Q: What does r2SCAN, of the electrons alone, at long wavelengths give for high-temperature monoclinic BiPO4?
A: The optical index n is 1.948 and the birefringence δ is 0.118.

Q: What does r2SCAN, of the electrons alone, at long wavelengths give for Cs2Y2W3O13 in C2/c, #15?
A: The optical index n is 1.667 and the birefringence δ is 0.081.

Task: estimate the r2SCAN, of the electrons alone, at long wavelengths result for cubic RuTe2.
Answer: optical index n 4.220 and birefringence δ 0.000

Q: What does r2SCAN, of the electrons alone, at long wavelengths give for RbBO2 in Fd-3m, #227?
A: The optical index n is 1.786 and the birefringence δ is 0.000.